Formula, Case, Method, Remark, Mean Cl-Ag ICOHP for added Cl bonded to 4 Ag [eV], "ICOBI bond index of the Cl–Ag bonds, averaged over added Cl with Ag coordination number 4"
Ag(100) + 3.0 Cl/nm² (adsorbed on the bare surface), 1.33 nm² cell, r2SCAN+rVV10, from a provisional projection, -0.69, 0.11